Simulation summary

* one Au adatom on H/Si(100)-(2×1) with H–Si–Si–H dimers: transition-state theory on rev-vdW-DF2 (remark: the same calculation in r2SCAN+rVV10 missed its lab check on barriers; it has partly or wholly broken a bond of the surface; the prefactor is assumed, and may be tenfold off) Γ_hop per path in the second easiest direction at 25 °C 4.4e-07 s⁻¹, Γ_hop per path in the second easiest direction at 100 °C 0.0039 s⁻¹, Γ_hop per path in the second easiest direction at 250 °C 130 s⁻¹, Γ_hop per path in the second easiest direction at 400 °C 46000 s⁻¹
* protolytic equilibrium [Ta(C4H4O6)(OH)3(H2O)] ⇌ H⁺ + [Ta(C4H3O6)(OH)3]⁻ + H2O in aqueous medium, ligand, in any protonation state: L-tartrate: DLPNO-CCSD(T)/CBS//B3LYP-D4 plus ωB97M-V/SMD solvation with no outer waters and a literature proton hydration energy (remark: the same calculation in ωB97M-V/SMD missed its lab check; the method's mean absolute error on like measurements is 4.4 log units) −log Ka at 25 °C 0.3
* wurtzite AlN with Mg on 16.7% of the cation sites and Hf on 16.7% of the cation sites, stress-free, one quasi-random Al32Mg8Hf8N48 cell: DFT (PBEsol) (remark: the same calculation in r2SCAN+rVV10 missed its lab check) high-frequency dielectric constant perpendicular to the c axis 5.20, high-frequency dielectric constant parallel to the c axis 5.51
* N(CH3)2 detachment on Al/Co-terminated CoAl(110) (Al(N(CH3)2)(acac) → Al(acac) + N(CH3)2, all species adsorbed), acac: acetylacetonate: optB88-vdW//rev-vdW-DF2 (remark: the same calculation in rev-vdW-DF2 missed its lab check) transition-state energy relative to the adsorbed reactant 0.98 eV
* second transition state in the aqueous cleavage of the Si-Si bond of SiH2(OH)-SiH3 (a cluster model of silicon) by F⁻, 3 further explicit waters, etchant at 1 mol/L, associative path; at this point: Si-Si breaks: B3LYP-D4/C-PCM length of the Si–Si bond to the leaving group 3.087 Å, imaginary-mode frequency νi (magnitude) 85 cm⁻¹
* 1,2,4-triazole adsorbed on 4H-SiC(0001), with one OH on each top Si atom, undissociated, 1.02 molecules/nm²: rev-vdW-DF2//r2SCAN+rVV10 (remark: not checked against measurements; an idealized termination) E_ads (negative for stable adsorption) -0.54 eV
* fluorinated m-ZrO2(-111) (18.0 F/nm²) with adsorbed BCl3, undissociated, 0.75 molecules/nm²: rev-vdW-DF2//r2SCAN+rVV10 (remark: not checked against measurements; the surface is metastable, as it has a lower form; a bond of the surface opens) E_ads (negative for stable adsorption) -0.12 eV
* hexagonal Au5Ba (space group P6/mmm, #191), geometry optimized at the r²SCAN level: LAK + Boltzmann transport with a constant relaxation time (remark: the same calculation in r2SCAN missed its lab check on Hall coefficients for a constant mean free path; a component's sign depends on the scattering that is assumed; so anisotropic that a polycrystal's value can lie far from the mean) ordinary low-field Hall coefficient RH for B ∥ a at 295 K (negative for electrons) -0.303 ×10⁻¹⁰ m³/C, 295 K low-field ordinary Hall coefficient (B along c, electrons negative, holes positive) -4.34 ×10⁻¹⁰ m³/C, orientationally averaged weak-field ordinary Hall coefficient at 295 K -1.65 ×10⁻¹⁰ m³/C
* gas-phase reaction Pt(CH3)3Cp → Pt(cyclo[CCHCHCHCH])(CH3)2 + CH4: ωB97M(2)//PBE0-D3(BJ) (remark: not checked against measurements) reaction enthalpy at 298 K 193.7 kJ mol⁻¹
* amorphous InGaZnO4, O atom (bonded to 2 In, 1 Ga and 1 Zn; to 1 In, 1 Ga and 2 Zn without the defect; 2.35 Å from the defect) at an O vacancy (charge +2; the missing O was bonded to 1 In and 3 Zn; nearest metals Zn at 2.0 Å, In at 2.2 Å, Zn at 2.4 Å, Zn at 2.7 Å and Zn at 3.3 Å): DFT (r2SCAN) (remark: not checked against measurements; a learned potential made the glass; includes a lasting rearrangement of the glass; without the cell's charged background, about 0.2 eV higher per unit of positive charge; with the core hole its sign may differ) initial-state O 1s binding energy relative to the average for oxygen in the defect-free film 0.24 eV, O 1s binding energy shift in the initial-state approximation, relative to the same atom without the defect 0.07 eV
* β-phase Si3N4(0001) with 6.0 NH2 and 6.0 NH per square nanometre and BH3 adsorbed on it, undissociated, 0.67 molecules/nm²: rev-vdW-DF2//r2SCAN+rVV10 (remark: not checked against measurements; counts from the monomer, though the vapour can be largely dimers) E_ads (negative for stable adsorption) -1.69 eV
* coherently strained Pt on Ir(100), 2-monolayer film: r2SCAN+rVV10 electronic work function (EWF) 5.78 eV, minimum first-layer–substrate Ir distance 2.74 Å, Bader charge per atom in the first layer -0.01 e, magnitude of the Hirshfeld spin moment per top-layer atom 0.00 μ_B, Ed − EF of the surface layer -2.29 eV
* bcc Mo symmetric tilt Σ9 (221)/[1-10] GB with Mg solute, area per solute atom of 0.89 nm²: DFT (r2SCAN) (remark: only its sign was checked against measurements) Rice-Wang change in work of separation per solute atom, solute left in its as-cleaved position (negative if embrittling) -0.51 eV, solute-induced change in work of separation, without solute migration to a more stable surface site -0.09 J/m²
* 180° domain wall on (010) in ferroelectric orthorhombic Pca2_1 HfO2 with Al substituted for Hf at the wall, opposite tetragonal-mode signs in the two domains, no polar-layer offset (locally Pbca), q = -1, defect at nonpolar parent coordinates (0, 0, 0), 53 Å² of DW per defect: r2SCAN on r2SCAN+rVV10 geometries (remark: not checked against measurements; uncorrected for its images' field, which can attract the wall) binding energy of the defect to the domain wall, positive for attraction 0.012 eV, absolute value of the defect energy difference between the two domains 0.000 eV
* amorphous Si36O75H6 cell representing SiO2 with one OH per six silicon atoms, one HF molecule, lowest-energy site in one cell, centered 1.65 Å from the nearest atom of the pristine glass, shortest contact H–O 1.55 Å: r2SCAN on r2SCAN+rVV10 geometries (remark: not checked against measurements; the glass is a bond-switching model) solution energy (relative to the free gas, negative if bound) -0.59 eV
* amorphous HfOF2 (a-HfOF2), reaction Hf(CH3)2* + F* + Al(CH3)3(g) → Hf(CH3)3* + AlF(CH3)2(g) at a top Hf atom (originally bonded to 6 F), 1.39 nm² slab cell: rev-vdW-DF2//r2SCAN+rVV10 (remark: not checked against measurements; one site of one small amorphous model) ligand-uptake reaction energy 0.33 eV
* 1 ML H(fcc)/Ru(0001), C atom (bonded to 3 H and N; one of 2 alike) of intact adsorbed 1,3-dimethylimidazol-2-ylidene, surface coverage 0.99 nm⁻²: PBEsol ΔSCF on r2SCAN+rVV10 geometries (remark: not checked against measurements; at best metastable, as a reacted form is lower; the hole is probably overscreened in this small cell) core-level C 1s binding-energy shift (relative to C bonded to 3 H and N in gaseous IMe, after adding the adsorbate-free surface's work function) -0.58 eV
* lead film strained to the in-plane lattice constant of monolayer WS2: rev-vdW-DF2 (remark: the same calculation in r2SCAN+rVV10 missed its lab check on wetting) ΔE per atom for adding monolayer 1 from unstrained bulk metal (< 0 for wetting) 0.52 eV, layer-resolved formation energy per atom, ML 2, relative to unstrained bulk metal 0.17 eV, layer-resolved formation energy per atom, ML 3, relative to unstrained bulk metal 0.20 eV, Δγ for the first monolayer, bulk-metal reference 0.96 J/m²
* fcc Au, point defect Al_Au: RPBE (remark: the same calculation in PBEsol missed its lab check) Ω_rel -3.3 Å3, rate of change of formation energy with (111) in-plane biaxial tensile strain 15 meV/%, strain derivative of the defect formation energy under uniaxial tension along [100] 2 meV/%
* the reaction Ir(C2H4)2* → Ir(C2H4)* + C2H4* on Si-terminated IrSi(011) (axes b < a < c): optB88-vdW//rev-vdW-DF2 (remark: the same calculation in rev-vdW-DF2 missed its lab check; only an estimate, as no saddle converged) transition-state energy relative to the adsorbed reactant 1.11 eV
* Si(CH3)3(N(C(CH3)(NCH(CH3)2))(CH(CH3)2)) adsorbed on Co(0001): detailed balance with unit sticking on rev-vdW-DF2 (remark: this method missed its lab check on binding energies) log10(kd/s⁻¹) for desorption at 200 °C 8.4, log10(kd/s⁻¹) for desorption at 300 °C 10.1, log10(kd/s⁻¹) for desorption at 400 °C 11.3
* PF3 adlayer on the Si-terminated Mo5Si3(110) surface, slab cell with a surface area of 1.01 nm²: r2SCAN+rVV10//rev-vdW-DF2 (remark: not checked against measurements; at best metastable in rev-vdW-DF2) average chemisorption or physisorption energy per adsorbate at 5.0 per nm², negative if bound -1.07 eV
* orthorhombic Pbcn HfO2, epitaxial constraint: polar phase (001), biaxial strain -2%, orientation chosen by lowest energy for this phase: DFT-LDA (remark: not checked against measurements) energy difference from the polar Pca2_1 film, E − E_film(Pca2_1) 86.8 meV per formula unit
* the gas-phase protolysis TiF4 + N2H4 → Ti(NH2NH)F3 + HF: ωB97M-V//ωB97X-D3(BJ) Eckart tunneling coefficient of the highest-lying transition state at 100 °C 1, Eckart tunneling coefficient of the highest-lying transition state at 200 °C 1, Eckart tunneling coefficient of the highest-lying transition state at 300 °C 1, Eckart tunneling coefficient of the highest-lying transition state at 400 °C 1
* amorphous Ga-Zn-O with Ga:Zn = 1:2, nearest metal to an H on metal at interstitial H (charge -1): r2SCAN ΔSCF (remark: not checked against measurements; a learned potential made the glass; some sites include a lasting rearrangement of the glass; most sites probably have a lower form) site-to-site variation (1σ) in the Zn 2p core-level shift across the 6 sites where the atom in question is Zn 0.35 eV
* clean NiAl(110), Zr atom (bonded to 4 Cl, and to Ni of the surface) of intact adsorbed ZrCl4, surface coverage 1.08 nm⁻²: r2SCAN on r2SCAN+rVV10 geometries ground-state partial charge on Zr from Bader analysis 2.01 e, Bader charge on Zr in the core-hole state, including the charge of the hole 1.64 e, gain in QTAIM electron population of the adsorbate due to the core hole (exaggerates the charge transfer) 1.20
* the gas-phase dissociative electron attachment e⁻ + TiCl(OH)3 → Ti(OH)3 + Cl⁻: B2GP-PLYP-D3(BJ)//ωB97X-D3(BJ) (remark: not checked against measurements) thermochemical threshold at 0 K 0.75 eV
* gaseous SnEtCl, name: chloro(ethyl)tin: ωB97M-V without VV10//ωB97X-D3(BJ) (remark: not checked against measurements) average static electronic dipole polarizability 12.5 Å3
* reaction 3 Mo(CO)6(g) + SiCl4(g) + 2 H2(g) → Mo3Si(s) + 18 CO(g) + 4 HCl(g): ωB97M-V with measured sublimation enthalpies and rev-vdW-DF2's formation energy of the solid (remark: this method missed its lab check) ΔrH(298 K) 8.27 eV
* non-crystalline In–Ga–Zn oxide with [In]:[Ga]:[Zn] = 4:2:3, O atom (bonded to 2 In and 2 Zn; 2.78 Å from the defect) at an O vacancy holding one H (charge +1; as H on metal; the missing O was bonded to 3 In and 1 Zn; nearest metals In at 2.1 Å, In at 2.3 Å, Zn at 2.3 Å, In at 2.4 Å and Zn at 3.2 Å): DFT (r2SCAN) (remark: such values missed their lab check; a learned potential made the glass) nuclear quadrupole coupling constant C_Q of ¹⁷O 2.55 MHz, η (EFG) 0.26
* bixbyite In2O3, H_i–Zn_In complex, charge +1, spin 1/2, on the In site with 6 O at a mean 2.19 Å, about C1 symmetry, nucleus: In with 6 O at 2.15 to 2.26 Å, 2.26 Å from the atom with the most spin: hybrid DFT (HSE06) (remark: the isotropic part lacks core polarization) isotropic part of the ¹¹⁵In hyperfine interaction -58.9 MHz, anisotropic ¹¹⁵In hyperfine interaction constant b (A∥ = a + 2b) -1.92 MHz
* gas-phase reaction GaH2(tBu) → GaH2 + tBu: ωB97M(2)//PBE0-D3(BJ) (remark: not checked against measurements) bond dissociation enthalpy (BDE) at 298 K 274.2 kJ mol⁻¹